DFT results

DFT (PBE) gives a 2D sheet of GST124 (GeSb₂Te₄) (biaxially strained in plane by +0.75%) an energy relative to the unstrained cell of 0.646 meV/atom and a mean in-plane stress, positive in tension of 0.787 N/m.

PBE+D3(BJ) gives In₂Ga₂SSe₃ (P3m1) ((0001) in-plane biaxial strain of +4.5%, no out-of-plane cell relaxation) an energy relative to the unstrained cell of 28.78 meV/atom and a mean in-plane stress, positive in tension of 3.568 GPa.

PBE+D3 predicts that wurtzite indium antimonide (uniaxial strain ε = +0.8% along [11̄00]) has an energy relative to the unstrained cell of 0.348 meV/atom and a uniaxial stress, positive in tension of 0.412 GPa.

SevenNet-0 (machine-learned potential) predicts that InGaAl2O6 (R3) (-1.5% biaxial strain in the (0001) plane) has an energy relative to the unstrained cell of 6.084 meV/atom and a mean in-plane stress, positive in tension of -6.544 GPa.